First-principles data

We ran r2SCAN on a Ca4O9Ru2(100) slab [P21/c, #14] (outermost layer a half-occupied layer of Ca, subsurface O and CaO) and found that its calculated gap at face is 1.06 eV.